Calculated properties

* orthorhombic Hg2PbP2 (Cmcm): PBEsol (remark: doubtful) density of states within about 0.2 eV of the Fermi level 0.292 states/eV per atom
* trigonal PdTe2 (palladium ditelluride) (P-3m1), at 3 GPa: PW91 density of states within about 0.2 eV of the Fermi level 0.512 states/eV per atom
* tetragonal ordered W0.5Mo0.5Ge0.5Si1.5 (P4mm): LDA density of states within about 0.2 eV of the Fermi level 0.120 states/eV per atom
* hexagonal LaPd2Si3 (P6/mmm): r2SCAN (remark: doubtful) density of states within about 0.2 eV of the Fermi level 0.404 states/eV per atom
* hexagonal TiMoSe2Te2 (P-6m2): PBEsol density of states within about 0.2 eV of the Fermi level 0.516 states/eV per atom
* Si2CGe (P3m1), -3.6% uniaxial strain along [0001], other dimensions held: PBEsol density of states within about 0.2 eV of the Fermi level 0.241 states/eV per atom, mean Fermi velocity 5.443 10⁵ m/s, energy relative to the unstrained cell 18.18 meV/atom, uniaxial stress, positive in tension -11.11 GPa
* monoclinic ordered PdNiGe0.5Si1.5 (Pm), +1.5% biaxial strain in the (001) plane: PBEsol density of states within about 0.2 eV of the Fermi level 0.308 states/eV per atom, energy relative to the unstrained cell 4.199 meV/atom, mean in-plane stress, positive in tension 3.335 GPa
* GeSn3O4 (Pmm2), at 4.5 GPa: PBE+D3(BJ) density of states within about 0.2 eV of the Fermi level 0.062 states/eV per atom
* Ni4HCl (P2/m): PBE density of states within about 0.2 eV of the Fermi level 1.200 states/eV per atom, spin polarisation near the Fermi level -55.01 %, largest spin moment on one atom 0.509 μB
* C15 NbCr2: r2SCAN density of states within about 0.2 eV of the Fermi level 0.959 states/eV per atom
* CoNi2Cu2 (R3m), -1% biaxial strain in the (0001) plane: PBEsol density of states within about 0.2 eV of the Fermi level 0.940 states/eV per atom, spin polarisation near the Fermi level -51.87 %, largest spin moment on one atom 1.565 μB, energy relative to the unstrained cell 2.993 meV/atom, mean in-plane stress, positive in tension -4.495 GPa
* monoclinic ordered Zr0.5Hf0.5GeSi (C2), on the lattice of ZrTiGe2Si2: LDA density of states within about 0.2 eV of the Fermi level 0.301 states/eV per atom
* rhombohedral Zr2NC (R-3m), on the lattice of Zr2NO: PBEsol density of states within about 0.2 eV of the Fermi level 0.242 states/eV per atom, mean Fermi velocity 8.362 10⁵ m/s
* monoclinic TiMoS4 (P2/m): PBE+D3(BJ) density of states within about 0.2 eV of the Fermi level 0.540 states/eV per atom
* trigonal AgCuSnBi (P3m1): PBEsol density of states within about 0.2 eV of the Fermi level 0.393 states/eV per atom, mean Fermi velocity 8.606 10⁵ m/s
* orthorhombic FeNiB2 (Pmn2_1), +6.75% shear strain between [001] and [010]: optB88-vdW (remark: doubtful) density of states within about 0.2 eV of the Fermi level 0.367 states/eV per atom